First-principles data

Within DFT-r2SCAN, BaSrCaH4Cl2 (103) (I4mm) is found to have a surface energy γ of 0.4 J/m^2.